First-principles data

HSE06 on r²SCAN geometries predicts that an O atom (bonded to 3 Ga; 3.59 Å from the defect) at interstitial H (charge -1; as a hydroxyl; nearest metals Ga at 2.4 Å, Zn at 2.6 Å, In at 3.0 Å, Ga at 3.1 Å and Ga at 3.5 Å) in amorphous mixed oxide of indium, gallium and zinc in the atomic proportions 1:2:1 (remark: such values missed their lab check; a learned potential made the glass; it may ionize in a larger cell; metals trap two of the electrons, and in HSE06 such forms are almost never as stable as charge +1) has a ¹⁷O QCC (C_Q) of 4.61 MHz.
HSE06 on r²SCAN geometries gives an O atom (bonded to 1 In and 2 Ga; 2.65 Å from the defect) at an O vacancy holding one H (charge +1; as H on metal; the missing O was bonded to 3 In and 1 Ga; nearest metals Ga at 1.9 Å, In at 2.3 Å, In at 2.6 Å, In at 2.7 Å and Ga at 3.6 Å) in amorphous In-Ga oxide (In:Ga = 1:1) (remark: such values missed their lab check; a learned potential made the glass) a ¹⁷O QCC (C_Q) of 5.12 MHz.
HSE06 on r²SCAN geometries gives an O atom (bonded to 1 In and 3 Zn; 3.22 Å from the defect) at an O vacancy holding one H (charge +1; as H on metal; the missing O was bonded to 3 In and 2 Zn; nearest metals Zn at 1.9 Å, In at 2.1 Å, In at 2.5 Å, In at 2.7 Å and Zn at 2.7 Å) in a-In-Zn-O (cation ratio In:Zn = 1:2) (remark: such values missed their lab check; a learned potential made the glass; the sign means little, as η is near 1) a ¹⁷O QCC (C_Q) of -2.75 MHz.
HSE06 on r²SCAN geometries gives an O atom (bonded to 3 Ga; 3.02 Å from the defect) at an O vacancy with one H 2.4 Å away (charge -1; as H on metal; the missing O was bonded to 3 Ga; the metals nearest to the vacant site are Ga at 1.5 Å, Ga at 1.7 Å, Ga at 2.1 Å, Ga at 3.1 Å and Zn at 3.4 Å) in amorphous Ga-Zn oxide (Ga:Zn = 5:1) (remark: such values missed their lab check; a learned potential made the glass; metals trap two of the electrons) a ¹⁷O QCC (C_Q) of 5.21 MHz.
LAK on r²SCAN geometries predicts that an O atom (bonded to 3 Zn; 3.46 Å from the defect) at an O vacancy (charge +2; the missing O was bonded to 1 Ga and 3 Zn; nearest metals Ga at 2.0 Å, Zn at 2.1 Å, Zn at 2.7 Å, Zn at 2.8 Å and Ga at 3.4 Å) in amorphous mixed oxide of indium, gallium and zinc in the atomic proportions 1:3:6 (remark: such values missed their lab check; a learned potential made the glass) has a ¹⁷O QCC (C_Q) of 3.91 MHz.
HSE06 on r²SCAN geometries predicts that an O atom (bonded to 3 In and 1 Zn; 4.00 Å from the defect) at an O vacancy with one H 2.2 Å away (charge -1; as H on metal; the missing O was bonded to 1 Ga and 2 Zn; the metals nearest to the vacant site are In at 1.6 Å, In at 1.8 Å, Ga at 2.5 Å, Zn at 2.6 Å and Zn at 3.2 Å) in amorphous mixed oxide of indium, gallium and zinc in the atomic proportions 2:1:3 (remark: such values missed their lab check; a learned potential made the glass; the structure isn't a minimum in HSE06; metals trap two of the electrons, and in HSE06 such forms are almost never as stable as charge +1; includes a lasting rearrangement of the glass) has a ¹⁷O QCC (C_Q) of 4.18 MHz.
HSE06 on r²SCAN geometries predicts that an O atom (of a hydroxyl; neighbours Zn at 2.02 Å (which has 4 O), In at 2.18 Å (6 O), In at 2.37 Å (6 O); H at 0.992 Å; 0.99 Å from the defect) at interstitial H (charge +1; as a hydroxyl; nearest metals Zn at 2.4 Å, In at 2.6 Å, In at 2.7 Å, In at 3.0 Å and In at 3.1 Å) in a-In-Zn-O (cation ratio In:Zn = 5:1) (remark: such values missed their lab check; a learned potential made the glass) has a ¹⁷O QCC (C_Q) of -4.73 MHz and a η (EFG) of 0.61.
r2SCAN predicts that an O atom (bonded to 2 In and 2 Ga; 2.88 Å from the defect) at an O vacancy holding one H (charge +1; as H on metal; the missing O was bonded to 2 In and 2 Ga; nearest metals In at 1.9 Å, Ga at 2.0 Å, In at 2.1 Å, Ga at 2.9 Å and Ga at 3.6 Å) in a-In-Ga-O (cation ratio In:Ga = 2:1) (remark: such values missed their lab check; a learned potential made the glass; includes a lasting rearrangement of the glass; the sign means little, as η is near 1) has a ¹⁷O QCC (C_Q) of 1.54 MHz and a η (EFG) of 0.96.
HSE06 on r²SCAN geometries predicts that an O atom (bonded to 1 In and 2 Ga; 3.14 Å from the defect) at an O vacancy holding one H (charge -1; as H on metal; the missing O was bonded to 2 Ga and 1 Zn; nearest metals Ga at 1.5 Å, Ga at 1.6 Å, Zn at 2.0 Å, Ga at 3.5 Å and Zn at 3.5 Å) in amorphous mixed oxide of indium, gallium and zinc in the atomic proportions 1:3:2 (remark: such values missed their lab check; a learned potential made the glass; metals trap two of the electrons, and in HSE06 such forms are almost never as stable as charge +1) has a ¹⁷O QCC (C_Q) of 5.18 MHz.
HSE06 on r²SCAN geometries predicts that an O atom (bonded to 1 In and 2 Ga; 3.59 Å from the defect) at an O vacancy with one H 2.8 Å away (charge -1; as H on metal; the missing O was bonded to 3 Ga; the metals nearest to the vacant site are Ga at 1.5 Å, Ga at 1.7 Å, Ga at 2.2 Å, Ga at 3.2 Å and Ga at 3.3 Å) in a-In-Ga-O (cation ratio In:Ga = 1:5) (remark: such values missed their lab check; a learned potential made the glass; metals trap two of the electrons, and in HSE06 such forms are almost never as stable as charge +1) has a ¹⁷O QCC (C_Q) of 4.54 MHz.
LAK on r²SCAN geometries predicts that an O atom (bonded to 1 Ga and 3 Zn; 3.77 Å from the defect) at an O vacancy (charge +2; the missing O was bonded to 1 Ga and 2 Zn; nearest metals Zn at 2.1 Å, Zn at 2.1 Å, Ga at 2.5 Å, Zn at 2.9 Å and Zn at 3.3 Å) in amorphous Ga-Zn oxide (Ga:Zn = 1:2) (remark: such values missed their lab check; a learned potential made the glass; includes a lasting rearrangement of the glass) has a ¹⁷O QCC (C_Q) of -2.66 MHz.
r2SCAN gives an O atom (bonded to 3 In and 1 Ga; 3.00 Å from the defect) at an O vacancy with one H 2.8 Å away (charge -1; as H on metal; the missing O was bonded to 2 In, 1 Ga and 1 Zn; the metals nearest to the vacant site are In at 1.5 Å, In at 2.1 Å, Zn at 2.2 Å, Ga at 2.2 Å and Ga at 3.4 Å) in amorphous mixed oxide of indium, gallium and zinc in the atomic proportions 3:1:2 (remark: such values missed their lab check; a learned potential made the glass; metals trap two of the electrons, and in HSE06 such forms are almost never as stable as charge +1; the sign means little, as η is near 1) a ¹⁷O QCC (C_Q) of -1.14 MHz and a η (EFG) of 0.90.